Calculated properties

[vdW-DF-cx] Al3RhSc3Si2 in P-62m (remark: doubtful: it includes the strain energy of another functional's geometry): E_form = -0.89 eV atom⁻¹
[r2SCAN] LaAg2Zn in R-3m: E_form = -0.23 eV atom⁻¹
[AM05] Ta6FeAlGa in P-6 (remark: doubtful: it includes the strain energy of another functional's geometry): E_form = -0.19 eV atom⁻¹
[r2SCAN+D3(BJ)] ordered Hg0.6Mg0.4S0.8Se0.2 in Imm2 (remark: doubtful: it includes the strain energy of another functional's geometry): E_form = -0.70 eV atom⁻¹
[r2SCAN] ordered Sr1.5Ca0.5PdNiAs4 in Cm: E_form = -0.83 eV atom⁻¹
[SevenNet-l3i5 (machine-learned potential)] ordered CdSiSb0.5As1.5 in C2: E_form = -0.07 eV atom⁻¹
[r2SCAN] Sr2CaAsPO8 in R3m: E_form = -2.85 eV atom⁻¹
[SevenNet-0+D3(BJ) (machine-learned potential)] SiSbSe3 in R-3: E_form = -0.38 eV atom⁻¹